{"formula": "Ge1 Si2 Sn1", "sg": "C2/m", "xc": "DFT (PBEsol)", "remark": "doubtful: a label or description may not fit the structure that was computed", "ΔHf [eV/atom]": 0.62}
{"formula": "F2 Na4 Sr1 Te2", "sg": "P4/mmm", "xc": "SevenNet-0+D3(BJ) (machine-learned potential)", "ΔHf [eV/atom]": -1.64}
{"formula": "C1 O6 Si2", "sg": "C2", "case": "(001) biaxial strain, ε = +1.5%", "xc": "DFT (PBEsol)", "longest center-to-vertex distance in the C coordination polyhedron [Å]": 1.391, "relative change in the (001) interplanar spacing [%]": -0.844}
{"formula": "Cl6 Ni1 Zn1", "sg": "R3̄", "xc": "PBEsol+DMFT", "long-time d-shell moment in the paramagnet (maximum over sites) [μB]": 0.000, "max. instantaneous d moment [μB]": 1.182}
{"formula": "Ga2 N1 P1", "sg": "Pmc2₁", "xc": "DFT (LDA)", "remark": "doubtful: the gap is so narrow that the bands may be crossed or inverted", "calculated minimum direct band gap [eV]": 0.172}
{"formula": "Ir1 Sc3 Zn2", "sg": "I4/mmm", "xc": "DFT (r2SCAN)", "a-axis lattice constant [Å]": 4.648, "c lattice constant [Å]": 19.71, "density [g/cm³]": 7.140, "average nearest-neighbor distance [Å]": 2.820, "minimum first-shell distance around Ir [Å]": 2.799, "longest center-to-vertex distance in the Ir coordination polyhedron [Å]": 2.853}
{"formula": "Ga4 S2 Se1 Te1", "case": "freestanding sheet, uniaxial strain εxx = +0.75%, x ∥ shortest lattice vector", "xc": "DFT (PBEsol)", "electron effective mass m* [m_0]": 0.21}
{"formula": "Mn2 P1 Rh3", "sg": "P3̄m1", "xc": "TM", "average volume per atom [Å³/atom]": 13.2}